compound  symmetry  system  theory  remark  result  experimental value
TiPtS2Se2  P-3m1  -  r2SCAN+D3(BJ)  -  length of lattice vector a 3.561 Å; c 22.19 Å; D_calc 6.337 g/cm3; avg. NN distance r_NN 2.452 Å  -
Ag2AlCuS4  I-4  -  PBEsol+DMFT  -  maximum long-time d-shell magnetic moment in the paramagnetic phase 0.034 μ_B; largest instantaneous d-shell magnetic moment 0.459 μ_B; quasiparticle mass renormalisation 1.008  -
SrRh4P3  P4/mmm  +3.6% shear strain between [110] and [001]  HSE06  -  average DOS within approximately ±0.2 eV of the Fermi level 0.240 states/eV per atom  -
In8N4P2SbAs  Cm  -  HSEsol  -  theoretical bandgap energy 0.00 eV  -
CoGe2  I4/mcm  -  LDA  -  theoretical bandgap energy 0.00 eV  CoGe2 (phase not stated): band gap = 0 eV (metallic, no gap)
HfMn2O9Pb3  P-3m1  -  TASK  doubtful  electron effective mass m* 0.79 m_e  -
Al3C2P2V  P-3m1  -  HSEsol  -  average volume per atom 11.6 Å^3/atom  -
CrNa6Ni5O12  P-1  -  PBE+U  -  theoretical lowest unoccupied minus highest occupied band energy on the Brillouin-zone sampling grid (can exceed the band gap, 0 if smaller than 0.1 eV) 0.22 eV  -
La2Rh3Zn  R-3m  -  PBEsol+DMFT  -  maximum long-time d-shell magnetic moment in the paramagnetic phase 0.044 μ_B; largest instantaneous d-shell magnetic moment 1.179 μ_B; quasiparticle mass renormalisation 1.083  -
HfPtSe6Sn  R3  -  GGA-PBEsol  -  theoretical bandgap energy 0.79 eV  -
CaV2In4  I4/mmm  on the lattice of CaTi2In4  PBEsol+DMFT  -  theoretical bandgap energy 0.00 eV  -
Al3FePd2  P4/mmm  -  MS0  doubtful: it relaxed to a cell whose proportions differ from the given one's by over 8%  average DOS within approximately ±0.2 eV of the Fermi level 0.270 states/eV per atom  -
C5H7N11O6  P-1  -  SCAN+rVV10  -  theoretical bandgap energy 1.59 eV  -
CdCl6Mg2  C2/m  -  HSE06+D3  -  average volume per atom 23.8 Å^3/atom  -
Nb5Cr  Cmmm  -  r²SCAN  -  average volume per atom 16.9 Å^3/atom  -
AuIn2  Pnma  -1% (001) biaxial strain  PET-MAD-S 1.6 (machine-learned potential)  -  strain energy E_s 0.962 meV per atom; ⟨σ_∥⟩ (tension positive) -0.678 GPa  -